Calculated properties

| Formula | Symmetry | System | Theory | Remark | Result |
|---|---|---|---|---|---|
| N-covered Rh(100) at a coverage of 7.0 N atoms/nm², starting from the clean surface | - | 1.15 nm² supercell | r2SCAN+rVV10 | its electronic state is in doubt; r2SCAN+rVV10's magnetism here may be an artefact; this method missed its lab check on level shifts | φ 5.46 eV; Δφ vs. the unmodified surface 0.26 eV |
| adlayer of Cp on Si/Ti-terminated C54-TiSi2(131) (axes a < b < c) | - | supercell area of 1.84 nm² | rev-vdW-DF2 | - | work function at an adsorbate density of 3.8 nm⁻² 3.92 eV; average Bader charge per adsorbate at a coverage of 3.8 nm⁻² -0.58 e; work function at an adsorbate density of 4.3 nm⁻² 3.79 eV; average Bader charge per adsorbate at a coverage of 4.3 nm⁻² -0.64 e |
| NW2 | I4_1/amd | unsupported (001) film with a thickness of 0.39 nm, made, slab of 6 atomic layers cleaved to leave W 0.14 Å above the underlying N plane on each face | PBEsol on rescaled r2SCAN geometries | this method missed its lab check on elements' work functions | WF 3.65 eV |
| AlOs | Pm-3m | unsupported (110) film with a thickness of 2.33 nm, made, 11-layer slab | RPBE on rescaled r2SCAN geometries | this method missed its lab check on elements' work functions | WF 4.73 eV |